| formula | symmetry | system | method | remark | result |
|---|---|---|---|---|---|
| anti-ThCr2Si2-type Gd2BiO2 | - | +1% biaxial strain in the (001) plane | PBEsol | - | volume per atom 20.5 Å^3/atom |
| hexagonal La3Rh2NiSn3 | P-62m | - | HSE06 | - | calculated electronic band gap 0.00 eV |
| triclinic SrAsP2 | P-1 | on the lattice of BaAsP2 | evGW0@PBEsol | - | calculated electronic band gap 1.24 eV |
| cubic ReFe2Al | F-43m | - | PBEsol | - | incompressibility 226 GPa |
| orthorhombic Co5Si6 | Immm | - | HSEsol | - | volume per atom 10.7 Å^3/atom |
| cubic BeZn3Se4 | P-43m | +1.5% uniaxial strain along [001] | GLLB-SC | - | directionally averaged hole effective mass (harmonic mean) 0.346 mₑ |
| cubic Cr3Ir | Pm-3m | - | r2SCAN | doubtful | density of states within about 0.2 eV of the Fermi energy 1.163 states/eV per atom |
| Cu3Ag | Pmm2 | - | HISS | doubtful | average vF 12.20 10⁵ m/s |
| Cu6SiGe | Pmm2 | -3% uniaxial strain along [100] | rSCAN | - | density of states within about 0.2 eV of the Fermi energy 0.264 states/eV per atom |
| tetragonal K2SrSb2O7 | I4/mmm | - | PBEsol | doubtful | ε∞ (isotropic average) 4.204; direction-averaged n(0) 2.050 |
| rhombohedral Zr2IrRu3 | R-3m | +1.5% biaxial strain in the (0001) plane | SCAN | doubtful: the average over energy may be far from the value at the Fermi level itself, and can even change the other way | density of states within about 0.2 eV of the Fermi energy 1.129 states/eV per atom |
| monoclinic La5Nb2O12 | C2/m | +2.25% uniaxial strain along [100] | optPBE-vdW | - | density of states within about 0.4 eV of the Fermi energy 0.110 states/eV per atom |
| monoclinic Ag6Si2O7 | P2/c | - | SevenNet-0 (machine-learned potential) | - | E_form -1.15 eV/atom |
| orthorhombic Co5Cu7 | Cmmm | - | HSE06 | - | calculated electronic band gap 0.00 eV |
| rhombohedral Ti3VCrN5 | R3m | +2% biaxial strain in the (0001) plane | r2SCAN | - | magnetic moment per atom 0.37 μB/atom |
| monoclinic PbCd3S4 | Pm | - | TM | doubtful: it relaxed to a cell whose proportions differ from the given one's by over 8% | directionally averaged hole effective mass (harmonic mean) 1.331 mₑ |
| monoclinic RbKMg2BiSb | C2 | - | HSE06 | - | calculated electronic band gap 1.41 eV |
| monoclinic Li2USe3 | C2/m | - | HSE06 | - | magnetic moment per atom 0.33 μB/atom |
| cubic ZnCuAl4O8 | F-43m | at 4 GPa | PBEsol+DMFT | - | calculated electronic band gap 4.82 eV |
| monoclinic PdNiGe2 | P2_1/m | -3.6% uniaxial strain along [001], other dimensions held | rev-vdW-DF2 | - | density of states within about 0.2 eV of the Fermi energy 0.320 states/eV per atom; energy difference ΔE with respect to the unstrained lattice 10.99 meV atom⁻¹; uniaxial stress (+ tensile, − compressive) -6.409 GPa |
| orthorhombic YCo | Cmcm | - | WC | - | volume per atom 19.2 Å^3/atom |
| SnTaSTe3 | P3m1 | - | HSE06+D3(BJ) | - | E_form -0.33 eV/atom |
| monoclinic Al2Ti2O7 | C2/c | - | HSE06 | - | calculated direct band gap 5.439 eV |
| tetragonal Sc4Ru3Pd | I4/mmm | - | revTPSS | doubtful: it includes the strain energy of another functional's geometry | E_form -0.62 eV/atom |